{"formula": "molybdenum", "sg": "Im-3m, #229", "case": "Nb substituting for Mo at the unstable stacking fault for 1/2[11-1] slip on (112)", "xc": "RPBE on r2SCAN geometries", "remark": "not checked against measurements", "segregation energy at the site closest to the fault plane (negative = bound) [eV]": 0.033}
{"formula": "reaction Ni(Me-amd)* + H* → Ni* + HMe-amd* on Al/Ni-terminated NiAl(110)", "case": "HMe-amd: N,N'-dimethylacetamidine, Me-amd: N,N'-dimethylacetamidinate", "xc": "harmonic transition-state theory on r2SCAN+rVV10//rev-vdW-DF2", "remark": "the same calculation in rev-vdW-DF2 missed its lab check on barriers; the saddle is only one stage's, and another may be higher; DFT didn't follow the whole path", "log10(k_f/s⁻¹) at 200 °C, per site at unit coverages": 0.0, "log10(k_f/s⁻¹) at 300 °C, per site at unit coverages": 2.3, "log10(k_f/s⁻¹) at 400 °C, per site at unit coverages": 4.0, "log10 of the reverse rate coefficient in s⁻¹ per surface site at 300 °C, for unit coverages of the reacting species": 10.6}
{"formula": "Si0.5Ge0.5(100)-(2×1), with one H on each dimer atom versus amorphous SiO2 with 4.1 OH per nm²", "case": "initial uptake of AsH3 with no inhibitor, precursor at 10 Pa", "xc": "transition-state theory on HSE06-D3(BJ)//r2SCAN+rVV10 (no better than guessing on published processes)", "remark": "r2SCAN+rVV10 missed its lab check on sticking probabilities; first steps on ideal surfaces, not a film's selectivity; one patch of a glass that a learned potential made; the limits are for a further step that takes 1 s or no time; the slab has a lower form; this approach missed its lab check on selectivity", "log10[r_uptake(H-terminated SiGe)/r_uptake(SiO2)] at 400 °C (lower bound)": 1.7, "log10[r_uptake(H-terminated SiGe)/r_uptake(SiO2)] at 500 °C (lower bound)": 1.3, "log10[r_uptake(H-terminated SiGe)/r_uptake(SiO2)] at 600 °C (lower bound)": 0.9, "upper limit of log10 uptake-rate selectivity for H-terminated SiGe over SiO2 at 400 °C": 6.3, "upper limit of log10 uptake-rate selectivity for H-terminated SiGe over SiO2 at 500 °C": 5.2, "upper limit of log10 uptake-rate selectivity for H-terminated SiGe over SiO2 at 600 °C": 4.4}
{"formula": "(100) surface of tetragonal (P42/nmc) ZrO2", "case": "indexed on the primitive cell, with water at a chemical potential of -1.5 eV from a free molecule's energy at 0 K, lowest termination found", "xc": "r2SCAN+rVV10", "remark": "not checked against measurements", "water coverage [H2O per nm²]": 2.7}
{"formula": "surface reaction RuCl4* + H* → RuCl3* + HCl* on the Al-terminated RuAl(100) surface", "xc": "optB88-vdW//rev-vdW-DF2", "remark": "the same calculation in rev-vdW-DF2 missed its lab check; only an estimate, as no saddle converged", "energy barrier measured from the isolated adsorbed reactants [eV]": 2.75}
{"formula": "gaseous HfCpF2", "case": "name: (cyclopentadienyl)difluorohafnium", "xc": "B2GP-PLYP-D3(BJ)//ωB97X-D3(BJ)", "remark": "not checked against measurements", "ionization energy without geometry relaxation [eV]": 6.83, "AIE [eV]": 6.73, "electron affinity at the fixed neutral geometry [eV]": 0.47, "adiabatic electron affinity [eV]": 0.55, "negative-ion vertical detachment energy [eV]": 0.58}
{"formula": "3C-silicon carbide", "case": "Ta interstitial defect (Ta(i))", "xc": "r²SCAN", "remark": "the spin is unsure; a lower state may be missing", "number of unpaired electrons in the +5 charge state": 0.0, "number of unpaired electrons in the +4 charge state": 1, "number of unpaired electrons in the +3 charge state": 0.0, "number of unpaired electrons in the +2 charge state": 1, "number of unpaired electrons in the 0 charge state": 1, "local magnetic moment on the Ta atom in charge state +4, within its PAW sphere [Bohr magnetons]": 0.16}
{"formula": "gaseous OsI4", "case": "name: osmium tetraiodide", "xc": "ωB97M-V without VV10//ωB97X-D3(BJ)", "electric dipole moment [D]": 0.00}